DFT-LDA predicts that SrIrGe₂ (R-3m) has an elastic constant C13 of 56.94 GPa, an elastic constant C33 of 97.54 GPa, an elastic constant C44 of 52.07 GPa, a Poisson's ratio (Hill average) of 0.338, a longitudinal speed of sound in a polycrystal of 3.943 km/s and a transverse speed of sound in a polycrystal of 1.950 km/s.